Simulation summary

* CsBePaS₄ (space group P2₁/m, No. 11): r2SCAN+rVV10 mean Bader basin volume (Cs) 36.6 Å³, mean Bader basin volume (Be) 1.9 Å³, mean Bader basin volume (Pa) 18.5 Å³, mean Bader basin volume (S) 28.7 Å³
* LaScGeO5 (space group C2/c): DFT (r2SCAN) mean Bader basin volume (La) 18.7 Å³, mean Bader basin volume (Sc) 8.4 Å³, mean Bader basin volume (Ge) 7.9 Å³, mean Bader basin volume (O) 14.6 Å³
* C3H4Cl2CuN2S (space group P21/c): r2SCAN+rVV10 mean Bader basin volume (Cu) 10.9 Å³, mean Bader basin volume (C) 9.4 Å³, mean Bader basin volume (N) 11.0 Å³, mean Bader basin volume (H) 5.2 Å³, mean Bader basin volume (S) 22.8 Å³, mean Bader basin volume (Cl) 28.9 Å³
* AgIn₃ (space group P4/mmm, No. 123): DFT (r2SCAN) mean Bader basin volume (Ag) 20.6 Å³, mean Bader basin volume (In) 24.1 Å³
* TaAgZn2 (space group P4/mmm): DFT (r2SCAN) mean Bader basin volume (Ta) 16.9 Å³, mean Bader basin volume (Ag) 17.3 Å³, mean Bader basin volume (Zn) 14.2 Å³
* C₉H₈MgN₂O₆ (space group Cc, No. 9): r2SCAN+rVV10 mean Bader basin volume (N) 14.6 Å³, mean Bader basin volume (H) 3.6 Å³, mean Bader basin volume (Mg) 4.7 Å³, mean Bader basin volume (C) 8.5 Å³, mean Bader basin volume (O) 16.9 Å³
* Mo₃Rh₂Ir₃ (space group Immm, No. 71): DFT (r2SCAN) mean Bader basin volume (Mo) 12.5 Å³, mean Bader basin volume (Rh) 14.4 Å³, mean Bader basin volume (Ir) 16.5 Å³
* Zr3RuB7 (space group Cmcm): DFT (r2SCAN) mean Bader basin volume (Zr) 12.5 Å³, mean Bader basin volume (Ru) 13.1 Å³, mean Bader basin volume (B) 9.1 Å³
* CaPt₂Ge₂ (space group P4/nmm, No. 129): DFT (r2SCAN) mean Bader basin volume (Ca) 13.6 Å³, mean Bader basin volume (Pt) 24.1 Å³, mean Bader basin volume (Ge) 16.1 Å³
* Pd₅Cu₂Ag (space group I4/mmm, No. 139): DFT (r2SCAN) mean Bader basin volume (Pd) 15.5 Å³, mean Bader basin volume (Cu) 11.4 Å³, mean Bader basin volume (Ag) 14.8 Å³
* EuRh₃B (space group Pm-3m, No. 221): DFT (r2SCAN) mean Bader basin volume (Eu) 15.8 Å³, mean Bader basin volume (Rh) 17.4 Å³, mean Bader basin volume (B) 6.9 Å³
* BaMg₃Au₂ (space group P6/mmm, No. 191): DFT (r2SCAN) mean Bader basin volume (Ba) 28.2 Å³, mean Bader basin volume (Mg) 10.7 Å³, mean Bader basin volume (Au) 43.1 Å³
* La3Cu4Sb4O2 (space group I4/mmm): DFT (r2SCAN) mean Bader basin volume (La) 21.4 Å³, mean Bader basin volume (Cu) 15.5 Å³, mean Bader basin volume (Sb) 29.4 Å³, mean Bader basin volume (O) 13.9 Å³
* NaAu3HfTe4 (space group P-43m): r2SCAN+rVV10 mean Bader basin volume (Na) 10.2 Å³, mean Bader basin volume (Au) 29.7 Å³, mean Bader basin volume (Hf) 15.4 Å³, mean Bader basin volume (Te) 39.7 Å³
* CaYAgS₃ (space group Cmcm, No. 63): DFT (r2SCAN) mean Bader basin volume (Ag) 18.7 Å³, mean Bader basin volume (Ca) 14.2 Å³, mean Bader basin volume (Y) 14.4 Å³, mean Bader basin volume (S) 28.2 Å³
* RbTlZn2Cl6 (space group C2/c): r2SCAN+rVV10 mean Bader basin volume (Rb) 27.0 Å³, mean Bader basin volume (Tl) 30.5 Å³, mean Bader basin volume (Zn) 12.1 Å³, mean Bader basin volume (Cl) 29.6 Å³
* BaMgCdBr₆ (space group P-31c, No. 163): r2SCAN+rVV10 mean Bader basin volume (Ba) 28.8 Å³, mean Bader basin volume (Mg) 6.0 Å³, mean Bader basin volume (Cd) 16.9 Å³, mean Bader basin volume (Br) 39.9 Å³
* AuCr2S4 (space group Fd-3m): DFT (r2SCAN) mean Bader basin volume (Au) 23.2 Å³, mean Bader basin volume (Cr) 9.7 Å³, mean Bader basin volume (S) 21.5 Å³
* FePdPt₂ (space group R3m, No. 160): DFT (r2SCAN) mean Bader basin volume (Fe) 10.4 Å³, mean Bader basin volume (Pd) 14.8 Å³, mean Bader basin volume (Pt) 16.6 Å³
* Rb₃Ca₂F₇ (space group I4/mmm, No. 139): DFT (r2SCAN) mean Bader basin volume (Rb) 26.6 Å³, mean Bader basin volume (Ca) 11.2 Å³, mean Bader basin volume (F) 17.2 Å³
* Na₃GaRh₂O₆ (space group C2/m, No. 12): DFT (r2SCAN) mean Bader basin volume (Na) 7.5 Å³, mean Bader basin volume (Ga) 7.4 Å³, mean Bader basin volume (Rh) 12.2 Å³, mean Bader basin volume (O) 12.1 Å³
* Y₄PtAl (space group F-43m, No. 216): DFT (r2SCAN) mean Bader basin volume (Y) 21.0 Å³, mean Bader basin volume (Pt) 37.4 Å³, mean Bader basin volume (Al) 34.5 Å³
* SrZnNi₂F₈ (space group Cmmm, No. 65): r2SCAN+U mean Bader basin volume (Sr) 16.1 Å³, mean Bader basin volume (Zn) 8.7 Å³, mean Bader basin volume (Ni) 9.5 Å³, mean Bader basin volume (F) 14.1 Å³
* Mg4PtCu (space group I422): DFT (r2SCAN) mean Bader basin volume (Mg) 8.9 Å³, mean Bader basin volume (Pt) 43.9 Å³, mean Bader basin volume (Cu) 29.5 Å³